First-principles data

1. NaRhF4 (space group P2_1/c, No. 14): DFT (r2SCAN) calculated direct gap E_g^dir 1.54 eV
2. In2Mo3O12 (space group Pbcn, No. 60): hybrid DFT (HSE06) calculated direct gap E_g^dir 5.52 eV, calculated band gap with SOC 5.50 eV
3. Cs2Sr3Cl8 (space group C2/m): hybrid DFT (HSE06) calculated direct gap E_g^dir 6.64 eV, calculated band gap with SOC 6.51 eV
4. La2NiPdO6 (space group C2/m, No. 12): hybrid DFT (HSE06) calculated direct gap E_g^dir 2.89 eV
5. BaAu2F12 (space group P-4m2, No. 115): hybrid DFT (HSE06) calculated direct gap E_g^dir 3.99 eV, calculated band gap with SOC 3.91 eV, calculated lowest direct bandgap including spin-orbit interaction 3.91 eV
6. NiMn2O4 (space group Imma): hybrid DFT (HSE06) calculated direct gap E_g^dir 1.75 eV
7. Cs3Te2S (space group P-62m, No. 189): hybrid DFT (HSE06) calculated direct gap E_g^dir 1.72 eV, calculated band gap with SOC 1.13 eV, calculated lowest direct bandgap including spin-orbit interaction 1.53 eV
8. CoGeTeO6 (space group P-31c, No. 163): hybrid DFT (HSE06) calculated direct gap E_g^dir 3.60 eV, calculated band gap with SOC 3.54 eV